DFT results

HfTi₂VSe₈ in P2/m, isolated sheet, 2L
functional: r2SCAN meta-GGA
density of states within about 0.2 eV of the Fermi level: 0.308 states/eV per atom
spin polarisation near the Fermi level: 71.68 %
largest spin moment on one atom: 1.408 μB

NiSe2 in P-3m1, sheet, 5 layers
functional: r2SCAN+D3(BJ)
cleavage energy: 0.64 J/m2